Sn for Si in the film (site 1, with 6 Ti and 2 Si as neighbours) at a contact of amorphous Ti0.50Si0.50 on Si, sample 11 by HSE06 with spin–orbit coupling => segregation energy from the bulk 0.48 eV, shift of the electron barrier -0.003 eV
P for Si in plane 3 (site 1, with 4 Si as neighbours) at a contact of amorphous Ti0.33Si0.67 on Si, sample 2 by r²SCAN (VASP, relaxed, cells: 2) => segregation energy from the bulk -0.75 eV, shift of the electron barrier -0.573 eV, volume added by the dopant -0.702 Å³
indium impurity occupying silicon site 2 in plane 3, surrounded by 4 Si, at an amorphous Ti<sub>0.50</sub>Si<sub>0.50</sub> contact on silicon (sample 1) by r²SCAN (VASP, relaxed, k points: 4, spin orbit: False) => segregation energy from the bulk -0.38 eV, shift of the electron barrier 0.360 eV, volume added by the dopant 6.12 Å³
antimony impurity occupying silicon site 3 in plane 5, surrounded by 4 Si, at an amorphous Ni<sub>0.50</sub>Si<sub>0.50</sub> contact on silicon (sample 4) by HSE06 (VASP, unrelaxed) => segregation energy from the bulk -0.67 eV, shift of the electron barrier -1.556 eV
As for Si in the film (site 10, with 4 Ti and 4 Si as neighbours) at a contact of amorphous Ti0.50Si0.50 on Si, sample 6 by r²SCAN (VASP, relaxed) => segregation energy from the bulk -0.46 eV, shift of the electron barrier 0.01 eV, volume added by the dopant 1.98 Å³
Sb for Si in plane 3 (site 1, with 3 Ge and 1 Si as neighbours) at a contact of amorphous Ti0.50(Si,Ge)0.50 on Si0.5Ge0.5, sample 7 by HSE06 with spin–orbit coupling => segregation energy from the bulk -0.58 eV, shift of the electron barrier -0.973 eV
phosphorus impurity occupying silicon site 1 in plane 4, surrounded by 4 Si, at an amorphous Pt<sub>0.50</sub>Si<sub>0.50</sub> contact on silicon (sample 3) by r²SCAN (our DFT code, on VASP's structure, spin orbit: False) => segregation energy from the bulk -0.66 eV, shift of the electron barrier -0.907 eV
B for Si in plane 1 (site 3, with 3 Co and 2 Si as neighbours) at a contact of amorphous Co0.50Si0.50 on Si, sample 4 by HSE06 with spin–orbit coupling => segregation energy from the bulk -0.04 eV, shift of the electron barrier 0.290 eV